First-principles data

Nb$_{3}$Cr$_{3}$C (Fd$\bar{3}$m, No. 227), Mo atom occupying a Nb lattice site (Mo$_{\mathrm{Nb}}$), 1 of 12 replaced by DFT (r2SCAN) -> a-axis length 11.47 Å, avg. dopant–NN distance (2 neighbors) 2.129 Å, change in average atomic volume -0.713 %
(110) Zn$_{3}$Al surface (P4/mmm, No. 123), 5.9 Å thick layer by DFT (PBEsol) -> E$_{surf}$ 1.11 J m-2